DFT results

- PbSe$_3$ in Pnma, antimony substituting for selenium (2-fold site), sublattice concentration 1/24: GGA-PBEsol net spin magnetisation per cell 0.920 μB, largest local magnetic moment (spin contribution) 0.159 μB
- low-temperature orthorhombic sodium cyanide (001) in Pmmn, thickness t = 4.9 Å: HSE ionization energy 8.16 eV
- Cu$_3$GeO$_4$ (010) in Pmn2$_1$, thickness t = 10.9 Å: r²SCAN total magnetic moment per atom 0.12 Bohr magnetons per atom
- Ti2NiPtGe2 in P-4m2: DFT-LDA G$_{Hill}$ 77.61 GPa, Young's modulus (Voigt–Reuss–Hill average) 202.6 GPa, ΔE$_{mix}$ vs. F$\bar{4}$3m TiPtGe and F$\bar{4}$3m TiNiGe 21.86 meV/atom, Poisson's ratio ν$_H$ in the Hill approximation 0.305, longitudinal wave velocity of the polycrystalline aggregate 5.631 km s⁻¹, polycrystalline transverse sound velocity 2.980 km s⁻¹
- Cr$_2$TeO$_6$, (001) slab, thickness ≈ 9 Å, S substituted for the outermost O: DFT-LDA CBM depth below vacuum 5.48 eV
- Ca$_3$W$_2$N$_6$ (101) in I4/mmm, thickness t = 11.4 Å: GGA-PBEsol CBM depth below vacuum 3.51 eV
- SnSbTe3 in P21/m: GGA-PBEsol calculated VBM–CBM gap 0.00 eV
- BaIn$_2$P$_2$ in C2/m: PET-MAD-S 1.6 (machine-learned potential) G$_{Hill}$ 32.16 GPa, Young's modulus (Voigt–Reuss–Hill average) 79.93 GPa, Poisson's ratio ν$_H$ in the Hill approximation 0.243, longitudinal wave velocity of the polycrystalline aggregate 4.320 km s⁻¹, polycrystalline transverse sound velocity 2.518 km s⁻¹, elastic Debye temperature θ$_D$ 273.6 K
- MAX-phase V$_2$GaC, selenium substituting for carbon, sublattice concentration 1/8: SevenNet-0 (machine-learned potential) energy of substitution 2.39 eV
- Ru$_2$NiCu$_5$ in P3m1: r²SCAN average volume per atom 12.1 A^3/atom
- MoAl$_{12}$ in Im$\bar{3}$, titanium substituting for aluminum, doped with 4.17% titanium: BEEF-vdW D(E) averaged from about 0.4 eV below to about 0.4 eV above E$_F$ 0.411 states/eV per atom
- GdMn$_2$Si$_2$ (100) in I4/mmm, thickness t = 3.9 Å: HSE (remark: doubtful) work function 4.00 eV
- Y2CuAl3 in Cm, (010) surface, 4.4 Å film: r2SCAN+SOC work function 4.00 eV
- CdHg4Se4Te in I-4m2: GGA-PBEsol lowest optical-branch frequency at the BZ center (negative for an imaginary mode) 14.85 cm^-1
- SrPd$_4$Si$_4$ (100) in I4/m, thickness t = 8.3 Å: r²SCAN average nearest-neighbor distance ⟨d$_{NN}$⟩ 2.491 Å, film thickness measured between the outermost atomic centers 7.329 Å, shortest interatomic distance 2.345 Å
- Pd$_8$AuIn$_2$ (001) in Immm, thickness t = 6.0 Å: r2SCAN+SOC work function 4.72 eV
- chalcopyrite copper aluminum telluride, rhenium substituting for aluminum, sublattice concentration 1/8: GGA-PBEsol calculated E$_{LUMO}$ − E$_{HOMO}$ 0.144 eV
- CeSn in P6$_3$/mmc: r²SCAN ΔE$_f$ -0.38 eV atom⁻¹
- USSe in Pnma: GGA-PBEsol D(E) averaged from about 0.4 eV below to about 0.4 eV above E$_F$ 1.925 states/eV per atom, spin polarization near the Fermi level 91.85 %, largest local magnetic moment (spin contribution) 1.791 μB
- CdI2-type hafnium ditelluride, sulfur substituting for tellurium, sublattice concentration 1/18: SCAN+rVV10 D(E) averaged from about 0.4 eV below to about 0.4 eV above E$_F$ 0.205 states/eV per atom
- Pt$_4$Ni$_3$Ga (100) in I4/mmm, thickness t = 7.7 Å: HSE12s calculated VBM–CBM gap 0.00 eV
- Te2Se in P63mc: TASK (remark: doubtful) directional harmonic mean hole mass ⟨1/m$_h$*⟩⁻¹ 0.312 mₑ
- Y$_4$Ag$_3$Ga in R$\bar{3}$m, neutral silver vacancy defect (site 1 of 2), 32 atoms/cell: r²SCAN D(E) averaged from about 0.4 eV below to about 0.4 eV above E$_F$ 0.753 states/eV per atom
- CsMnTe$_2$ in P$\bar{1}$, lead substituting for manganese, sublattice concentration 1/8: r²SCAN (remark: doubtful: the moment doesn't fit the electron count, so bands are partly filled on this k-mesh) net spin magnetisation per cell 4.333 μB, largest local magnetic moment (spin contribution) 4.174 μB